We ran GGA-PBEsol on tetragonal SnSc2ZnN4 [I-4] (remark: doubtful) and found that its directionally averaged hole effective mass (harmonic mean) is 2.145 m0.

When hexagonal Ru3Ta [P6_3/mmc] is calculated with optB88-vdW, the DOS near EF (about ±0.2 eV) is 1.279 states/eV per atom.

When rhombohedral GaB [R3m] is calculated with r²SCAN, the atomic volume is 12.1 Å3/atom.

We ran BLYP+D3(BJ)-ATM on tetragonal PtBa2H4 [I4/mmm] and found that its atomic volume is 17.1 Å3/atom.

We ran r²SCAN+D3(BJ)-ATM on monoclinic YSeO3F [P2_1/m] (-0.75% strain applied along the [100] axis) (remark: without LO-TO splitting) and found that its ω_max(Γ) is 868 cm⁻¹.

When monoclinic ZrMg2O4 [C2/m] is calculated with GGA-PBEsol, the directionally averaged hole effective mass (harmonic mean) is 0.922 m0, the Voigt–Reuss–Hill shear modulus is 59.45 GPa, the Young's modulus (Voigt–Reuss–Hill average) is 155.8 GPa, the ν (Hill average) is 0.310 and the longitudinal sound speed in the polycrystalline material is 7.579 km s⁻¹.

We ran GGA-PBEsol on CaMnF6 [R-3m] and found that its maximum local spin moment is 2.476 μB.

We ran rVV10 on stibnite Sb2S3 [Pnma] (+1% strain applied along the [001] axis) (remark: without LO-TO splitting) and found that its ω_max(Γ) is 314 cm⁻¹.

We ran r²SCAN+SOC on orthorhombic Ru2Ti2CN [Imm2] and found that its DOS near EF (about ±0.2 eV) is 0.575 states/eV per atom.

We ran DFT-LDA on TiW [P4/nmm] and found that its DOS near EF (about ±0.2 eV) is 1.444 states/eV per atom and its mean Fermi velocity ⟨vF⟩ is 3.369 10⁵ m/s.

We ran r²SCAN on tetragonal SnScAgO4 [I-4] (remark: doubtful) and found that its directionally averaged hole effective mass (harmonic mean) is 4.501 m0.

We ran HSE03 on monoclinic TlNa2KCl4 [P2/m] and found that its directionally averaged hole effective mass (harmonic mean) is 1.423 m0, its Voigt–Reuss–Hill shear modulus is 10.42 GPa, its Young's modulus (Voigt–Reuss–Hill average) is 26.76 GPa, its ν (Hill average) is 0.284, its longitudinal sound speed in the polycrystalline material is 3.267 km s⁻¹ and its aggregate shear-wave velocity VS is 1.795 km s⁻¹.

We ran HSE on tetragonal CsRbS [P4/nmm] and found that its density ρ is 3.428 g/cm3, its avg. NN distance rNN is 3.250 Å, its lattice parameter along the a axis is 5.316 Å, its lattice constant c is 8.584 Å and its average distance from the Cs site to its 4 nearest neighbors is 3.418 Å.

We ran HSE on hexagonal Sn2Al4Ca3 [P-62m] (remark: doubtful) and found that its DOS near EF (about ±0.2 eV) is 0.266 states/eV per atom.

We ran r²SCAN+rVV10 on hexagonal CuNiSr2Sb2 [P-6m2] and found that its ΔHf is -0.77 eV per atom.

When BaSrMg2 [P4/mmm] is calculated with PET-OMAD-S (machine-learned potential), the incompressibility is 18 GPa.